DFT results

[SevenNet-l3i5 (machine-learned potential)] MnPtNi6 (Fm-3m), -0.75% uniaxial strain along [001]: strain energy per atom = 0.232 meV atom⁻¹, σ (uniaxial, tension positive) = -0.843 GPa
[PET-OMAD-S (machine-learned potential)] hexagonal ZrHfN2 (P-6m2), +2.4% biaxial strain in (0001), no Poisson relaxation: strain energy per atom = 23.18 meV atom⁻¹, mean in-plane normal stress in the tension-positive convention = 12.73 GPa
[GFN1-xTB (tight binding)] MnP-type NiSi (Pnma), -1% uniaxial strain along [010] (remark: doubtful: it relaxed to a cell whose proportions differ from the given one's by over 8%): strain energy per atom = 0.055 meV atom⁻¹, σ (uniaxial, tension positive) = -0.430 GPa
[PET-OMAD-S (machine-learned potential)] tetragonal B7N6P (I-4m2), +2.25% biaxial strain in (001), no Poisson relaxation: strain energy per atom = 14.59 meV atom⁻¹, mean in-plane normal stress in the tension-positive convention = 15.28 GPa
[DFT-PBE] orthorhombic Sn2Si3Ge5 (Imm2), -2% (001) biaxial strain: strain energy per atom = 7.405 meV atom⁻¹, mean in-plane normal stress in the tension-positive convention = -2.377 GPa
[PET-OMat-S (machine-learned potential)] hexagonal MnTe (manganese telluride) (P63/mmc), sheared by +4.5% between the [11-20] and [0001] axes (remark: doubtful: it relaxed to a cell whose proportions differ from the given one's by over 8%): strain energy per atom = 3.284 meV atom⁻¹, shearing stress (τ) = 0.999 GPa
[PBE+D3(BJ)] trigonal SnZrSSe3 (P3m1), +1% (0001) biaxial strain: strain energy per atom = 1.979 meV atom⁻¹, mean in-plane normal stress in the tension-positive convention = 1.304 GPa
[SevenNet-0 (machine-learned potential)] Sn2S3Se (Ima2), +1% biaxial strain in the (001) plane: strain energy per atom = 0.935 meV atom⁻¹, mean in-plane normal stress in the tension-positive convention = 0.581 GPa
[DFT (LDA)] monoclinic CuAlCl4 (cuprous aluminum tetrachloride) (P2/m), -2.4% strain applied along the [100] axis (remark: doubtful: it includes the strain energy of another functional's geometry): strain energy per atom = -0.802 meV atom⁻¹
[PBE+D3(BJ)] γ-InSe (R3m), +1.5% uniaxial strain along [11-20]: strain energy per atom = 1.053 meV atom⁻¹, σ (uniaxial, tension positive) = 0.761 GPa
[rigid-ion Morse (force field)] monoclinic SnZn2GeO6 (C2/m), +2% strain applied along the [001] axis: strain energy per atom = 3.414 meV atom⁻¹, σ (uniaxial, tension positive) = 4.654 GPa
[SevenNet-0 (machine-learned potential)] monoclinic NbTaY2O8 (P2), +1.5% strain applied along the [010] axis: strain energy per atom = 0.839 meV atom⁻¹, σ (uniaxial, tension positive) = 1.372 GPa
[CHGNet 0.3.0 (machine-learned potential)] CsCl-type FeCo, [110] axis strained by -3%, remaining dimensions unchanged: strain energy per atom = 8.635 meV atom⁻¹, σ (uniaxial, tension positive) = -8.226 GPa
[MEAM (force field)] alpha-cobalt (P63/mmc), +1.2% (0001) biaxial strain: strain energy per atom = 3.556 meV atom⁻¹, mean in-plane normal stress in the tension-positive convention = 4.194 GPa
[DFT-PBEsol] GeSi2O6 (C222), +3.6% biaxial strain in the (100) plane, other dimensions held: strain energy per atom = 28.47 meV atom⁻¹, mean in-plane normal stress in the tension-positive convention = 8.590 GPa
[CHGNet 0.3.0 (machine-learned potential)] α-SnWO4, -2.4% (010) biaxial strain: strain energy per atom = 8.952 meV atom⁻¹, mean in-plane normal stress in the tension-positive convention = -4.385 GPa
[MACE-MPA-0+D3(BJ) (machine-learned potential)] trigonal GaLuO3 (P3m1), -1.2% (0001) biaxial strain: strain energy per atom = 3.591 meV atom⁻¹, mean in-plane normal stress in the tension-positive convention = -4.011 GPa
[PET-OMat-S (machine-learned potential)] rhombohedral AlIn3O6 (R3), +0.8% (0001) biaxial strain: strain energy per atom = 1.627 meV atom⁻¹, mean in-plane normal stress in the tension-positive convention = 2.715 GPa
[DFT-PBEsol] monoclinic Zr4GeSb7 (Pm), +1.6% biaxial strain in (001), no Poisson relaxation (remark: doubtful: two programs disagree under PBEsol): strain energy per atom = 8.081 meV atom⁻¹
[Tersoff (force field)] GeSi3 (Cm), -0.5% uniaxial strain along [100]: strain energy per atom = 0.231 meV atom⁻¹, σ (uniaxial, tension positive) = -0.711 GPa
[PET-OMat-S (machine-learned potential)] rhombohedral FeRuBi2O6 (R3), -1% (0001) biaxial strain: strain energy per atom = 1.801 meV atom⁻¹, mean in-plane normal stress in the tension-positive convention = -2.154 GPa
[PET-OMat-S (machine-learned potential)] orthorhombic TiCrCN (Pmmm), +1.2% (001) biaxial strain: strain energy per atom = 4.190 meV atom⁻¹, mean in-plane normal stress in the tension-positive convention = 5.904 GPa
[DFT-PBE] rhombohedral Ga2Cd3O6 (R3m), -1.5% strain applied along the [11-20] axis: strain energy per atom = 0.325 meV atom⁻¹, σ (uniaxial, tension positive) = -0.577 GPa
[MACE-MPA-0 (machine-learned potential)] VMo2Si6 (Fmmm), +3% biaxial strain in the (100) plane, other dimensions held: strain energy per atom = 40.88 meV atom⁻¹, mean in-plane normal stress in the tension-positive convention = 15.12 GPa